1. amorphous In-Ga-O with In:Ga = 1:5, Ga atom (bonded to 5 O; to 6 O without the defect; 2.36 Å from the defect) at an O vacancy with two H 4.2 and 7.2 Å away (charge +2; as one H on metal and a hydroxyl; the missing O was bonded to 3 Ga; the metals nearest to the vacant site are Ga at 1.9 Å, Ga at 2.2 Å, Ga at 2.3 Å, Ga at 3.0 Å and Ga at 3.0 Å): HSE06 on r2SCAN geometries (remark: such values missed their lab check; a learned potential made the glass) ⁷¹Ga quadrupole coupling constant (C_Q) -17.1 MHz
2. amorphous In-Ga-Zn-O (In:Ga:Zn = 1:2:1), Ga atom (bonded to 4 O; to 5 O without the defect; 3.45 Å from the defect) at interstitial H (charge -1; as a hydroxyl; nearest metals Zn at 2.3 Å, Zn at 2.4 Å, Ga at 2.6 Å, Zn at 2.8 Å and Ga at 3.1 Å): LAK on r2SCAN geometries (remark: such values missed their lab check; a learned potential made the glass; metals trap two of the electrons, and in HSE06 such forms are almost never as stable as charge +1) ⁷¹Ga quadrupole coupling constant (C_Q) 9.0 MHz
3. amorphous In-Ga-Zn-O (In:Ga:Zn = 2:1:3), Ga atom (bonded to 4 O; 3.95 Å from the defect) at an O vacancy with two H 3.6 and 3.9 Å away (charge +2; as one H on metal and a hydroxyl; the missing O was bonded to 1 In and 3 Zn; the metals nearest to the vacant site are Zn at 1.7 Å, Zn at 2.2 Å, Zn at 2.2 Å, In at 2.5 Å and Zn at 3.0 Å): LAK on r2SCAN geometries (remark: such values missed their lab check; a learned potential made the glass) ⁷¹Ga quadrupole coupling constant (C_Q) 19.9 MHz
4. amorphous In-Ga-Zn-O (In:Ga:Zn = 2:1:1), Ga atom (neighbours O at 1.95, 1.96, 1.97, 2.11 and 2.13 Å; H at 1.61 Å; nearest metal Zn at 2.77 Å; 1.61 Å from the defect) at interstitial H (charge -1; as H on metal; nearest metals Ga at 1.6 Å, In at 2.6 Å, Ga at 2.7 Å, Zn at 2.7 Å and Ga at 2.8 Å): HSE06 on r2SCAN geometries (remark: such values missed their lab check; a learned potential made the glass; usually not the lowest form at this charge) ⁷¹Ga quadrupole coupling constant (C_Q) -26.6 MHz, EFG tensor asymmetry 0.25
5. amorphous In-Ga-O with In:Ga = 1:2, Ga atom (bonded to 5 O; 3.91 Å from the defect) at an O vacancy (charge 0; the missing O was bonded to 1 In and 2 Ga; nearest metals In at 1.6 Å, Ga at 1.7 Å, Ga at 2.4 Å, Ga at 3.2 Å and Ga at 3.7 Å): LAK on r2SCAN geometries (remark: such values missed their lab check; a learned potential made the glass) ⁷¹Ga quadrupole coupling constant (C_Q) 17.1 MHz
6. amorphous In-Ga-Zn-O (In:Ga:Zn = 1:4:1), Ga atom (bonded to 5 O; 3.98 Å from the defect) at an O vacancy holding one H (charge -1; as H on metal; the missing O was bonded to 2 Ga and 1 Zn; nearest metals Ga at 1.5 Å, Ga at 1.5 Å, Zn at 2.1 Å, Zn at 3.5 Å and Zn at 3.6 Å): r²SCAN (remark: such values missed their lab check; a learned potential made the glass; metals trap two of the electrons, and in HSE06 such forms are almost never as stable as charge +1) ⁷¹Ga quadrupole coupling constant (C_Q) -22.7 MHz, EFG tensor asymmetry 0.79
7. amorphous In-Ga-Zn-O (In:Ga:Zn = 1:3:2), Ga atom (bonded to 4 O; 3.69 Å from the defect) at interstitial H (charge -1; as H on metal; nearest metals Ga at 1.6 Å, Zn at 1.8 Å, Ga at 3.1 Å, In at 3.2 Å and Ga at 3.3 Å): HSE06 on r2SCAN geometries (remark: such values missed their lab check; a learned potential made the glass; usually not the lowest form at this charge) ⁷¹Ga quadrupole coupling constant (C_Q) 15.1 MHz
8. amorphous In-Ga-Zn oxide (In:Ga:Zn = 3:1:2), Ga atom (bonded to 4 O; 3.41 Å from the defect) at an O vacancy holding two H (charge +2; as one H on metal and a hydroxyl; the missing O was bonded to 1 In and 2 Zn; nearest metals Zn at 1.9 Å, Zn at 2.0 Å, In at 2.1 Å, In at 3.3 Å and Ga at 3.4 Å): LAK on r2SCAN geometries (remark: such values missed their lab check; a learned potential made the glass) ⁷¹Ga quadrupole coupling constant (C_Q) 21.2 MHz
9. amorphous Ga-Zn-O with Ga:Zn = 2:1, Ga atom (bonded to 4 O; 3.28 Å from the defect) at interstitial H (charge -1; as H on metal; nearest metals Ga at 1.5 Å, Ga at 3.3 Å, Zn at 3.3 Å, Ga at 3.3 Å and Ga at 3.4 Å): LAK on r2SCAN geometries (remark: such values missed their lab check; a learned potential made the glass; usually not the lowest form at this charge; includes a lasting rearrangement of the glass) ⁷¹Ga quadrupole coupling constant (C_Q) 10.0 MHz
10. amorphous In-Ga-Zn-O (In:Ga:Zn = 3:2:1), Ga atom (bonded to 5 O; 3.39 Å from the defect) at an O vacancy (charge 0; the missing O was bonded to 1 In and 2 Ga; nearest metals Ga at 1.5 Å, In at 1.9 Å, Ga at 2.2 Å, Ga at 3.4 Å and Ga at 3.5 Å): HSE06 on r2SCAN geometries (remark: such values missed their lab check; a learned potential made the glass; the sign means little, as η is near 1) ⁷¹Ga quadrupole coupling constant (C_Q) 17.4 MHz
11. amorphous Ga-Zn-O with Ga:Zn = 5:1, Ga atom (with a share of the trapped electrons; neighbours O at 1.86, 1.94 and 1.94 Å; nearest metal Ga at 2.54 Å; 4.01 Å from the defect) at interstitial H (charge -1; as a hydroxyl; nearest metals Ga at 2.3 Å, Ga at 2.3 Å, Zn at 3.0 Å, Ga at 3.0 Å and Ga at 3.1 Å): LAK on r2SCAN geometries (remark: such values missed their lab check; a learned potential made the glass; the structure isn't a minimum in HSE06; metals trap two of the electrons) ⁷¹Ga quadrupole coupling constant (C_Q) -25.9 MHz, EFG tensor asymmetry 0.51
12. Ga2O3 in the amorphous phase, Ga atom (bonded to 4 O; 3.67 Å from the defect) at an O vacancy holding one H (charge -1; as H on metal; the missing O was bonded to 3 Ga; nearest metals Ga at 1.5 Å, Ga at 1.8 Å, Ga at 2.2 Å, Ga at 3.3 Å and Ga at 3.4 Å): LAK on r2SCAN geometries (remark: such values missed their lab check; a learned potential made the glass; metals trap two of the electrons) ⁷¹Ga quadrupole coupling constant (C_Q) -13.4 MHz
13. amorphous Ga-Zn-O with Ga:Zn = 1:1, Ga atom (bonded to 4 O at 1.81 to 1.92 Å) (the 6th highest in coupling of 6 such), sample 3, generated by quenching, no defect introduced: HSE06 on r2SCAN geometries (remark: such values missed their lab check; a learned potential made the glass) ⁷¹Ga quadrupole coupling constant (C_Q) -20.7 MHz
14. amorphous Ga-Zn-O with Ga:Zn = 1:2, Ga atom (bonded to 5 O; 3.77 Å from the defect) at an O vacancy with one H 2.6 Å away (charge -1; as H on metal; the missing O was bonded to 4 Zn; the metals nearest to the vacant site are Zn at 1.5 Å, Zn at 1.6 Å, Zn at 1.8 Å, Zn at 2.1 Å and Zn at 3.5 Å): LAK on r2SCAN geometries (remark: such values missed their lab check; a learned potential made the glass; metals trap two of the electrons, and in HSE06 such forms are almost never as stable as charge +1) ⁷¹Ga quadrupole coupling constant (C_Q) 20.7 MHz
15. amorphous In-Ga-Zn-O (In:Ga:Zn = 1:3:6), Ga atom (bonded to 4 O and 1 H; to 4 O without the defect; 1.92 Å from the defect) at interstitial H (charge -1; as H on metal; nearest metals Zn at 1.7 Å, Ga at 1.9 Å, Zn at 2.1 Å, Ga at 2.4 Å and Zn at 2.9 Å): HSE06 on r2SCAN geometries (remark: such values missed their lab check; a learned potential made the glass; usually not the lowest form at this charge) ⁷¹Ga quadrupole coupling constant (C_Q) -15.2 MHz
16. InGaZnO4 (amorphous, quench rate = 3 K/ps), Ga atom (bonded to 4 O; 3.42 Å from the defect) at an O vacancy (charge 0; the missing O was bonded to 2 In and 2 Zn; nearest metals In at 1.9 Å, In at 1.9 Å, Zn at 2.2 Å, Zn at 2.3 Å and Ga at 3.4 Å): HSE06 on r2SCAN geometries (remark: such values missed their lab check; a learned potential made the glass) ⁷¹Ga quadrupole coupling constant (C_Q) -16.6 MHz
17. amorphous In-Ga-Zn-O (In:Ga:Zn = 2:3:1), Ga atom (bonded to 4 O at 1.80 to 1.92 Å) (the lower in coupling of 2 such), sample 3, generated by quenching, no defect introduced: r²SCAN (remark: such values missed their lab check; a learned potential made the glass) ⁷¹Ga quadrupole coupling constant (C_Q) 19.0 MHz, EFG tensor asymmetry 0.75
18. amorphous Ga-Zn oxide (Ga:Zn = 1:5), Ga atom (with a share of the trapped electrons; neighbours O at 1.86, 1.90 and 1.91 Å; nearest metal Zn at 2.40 Å; 1.45 Å from the defect) at an O vacancy (charge 0; the missing O was bonded to 1 Ga and 3 Zn; nearest metals Ga at 1.4 Å, Zn at 1.7 Å, Zn at 2.0 Å, Zn at 2.3 Å and Zn at 3.4 Å): r²SCAN (remark: such values missed their lab check; a learned potential made the glass) ⁷¹Ga quadrupole coupling constant (C_Q) -13.1 MHz, EFG tensor asymmetry 0.15
19. amorphous In-Ga-O with In:Ga = 2:1, Ga atom (bonded to 4 O at 1.84 to 1.88 Å), sample 7, generated by quenching, no defect introduced: HSE06 on r2SCAN geometries (remark: such values missed their lab check; a learned potential made the glass) ⁷¹Ga quadrupole coupling constant (C_Q) 30.1 MHz
20. amorphous In-Ga-Zn-O (In:Ga:Zn = 3:1:1), Ga atom (bonded to 4 O; 3.05 Å from the defect) at interstitial H (charge -1; as H on metal; nearest metals Zn at 1.6 Å, In at 2.0 Å, In at 2.7 Å, Ga at 3.1 Å and In at 3.4 Å): LAK on r2SCAN geometries (remark: such values missed their lab check; a learned potential made the glass; usually not the lowest form at this charge) ⁷¹Ga quadrupole coupling constant (C_Q) 23.2 MHz